Calculated properties

## otherwise H-terminated Si(001)-(2×1) with rebonded SB steps, reaction GeCl2(g) → GeCl2* (addition to dangling bonds; the Ge atom bridges the two sites) at two neighbouring rebonded atoms at a step's foot (bare Si and bare Si), surface supercell of 4.73 nm²
r²SCAN+rVV10 results
remark: other bonds change too
ZPE(product) − ZPE(separated reactants): 0.03 eV

## α-cristobalite SiO₂(101) with a single-silanol density of 4.9 × 10^14 cm⁻², etch step F2(g) → F (near the surface, with no covalent bond to it) + F (on the site's own Si), with none of the surface's bonds parted, where F isn't free, but shares its unpaired electron with O, 2.1 Å away (the first reaction of F2 near the Si-O back bond of (*O)3SiF), cell area 1.63 nm²
r²SCAN+rVV10 results
remark: its electronic state is in doubt
ZPVE correction to ΔE_rxn (product relative to separated reactants): -0.02 eV

## Si0.5Ge0.5(100)-(2×1), with one F on each dimer atom, etch step (*Ge)(*GeF)(*Si)SiF + F(g) → (*Ge)(*Si)SiF2 + *GeF• (F• breaking the Si-Ge dimer bond, from the Si side), at a site where one Si atom starts bonded to F at 1.59, Si at 2.36, Ge at 2.39, Ge at 2.47 Å, 1.22 nm² cell
r²SCAN+rVV10 results
remark: one random arrangement of the alloy
ZPVE correction to ΔE_rxn (product relative to separated reactants): 0.06 eV

## chlorinated α-Al2O3(0001), with 5.1 terminal Cl and 5.1 bridging OH per nm², etch step *AlCl + HCl(g) → *AlCl-Cl + H (on 1 Cl) (HCl splitting its H-Cl bond), 1.37 nm² cell
r²SCAN+rVV10 results
remark: other bonds change too; the product isn't quite the equation's
ZPE correction to ΔE_rxn (product relative to separated reactants): 0.05 eV

## hydroxylated monoclinic ZrO₂(1̄11) surface with a bridging OH density of 4.5 nm⁻², reaction OH* + CF3COOH → O2CCF3* + H2O (surface group's replacement), surface supercell of 1.33 nm²
r²SCAN+rVV10 results
remark: the product isn't quite the equation's
zero-point vibrational energy (ZPVE) correction to the reaction energy between separated reactants and separated products: -0.09 eV

## H-terminated Ge(100)-(2×1) (one H per dimer atom), etch step (*Ge)2(*GeH)GeH + F(g) → (*Ge)2(*GeH)Ge• + HF(g) (F• taking H), in-plane cell area of 1.28 nm²
r²SCAN+rVV10 results
zero-point contribution to ΔE_rxn from separated reactants to separated products: 0.05 eV